Calculated properties

r²SCANh run on Ba2ZnWO6 (Fm-3m) finished: calculated bandgap = 4.31 eV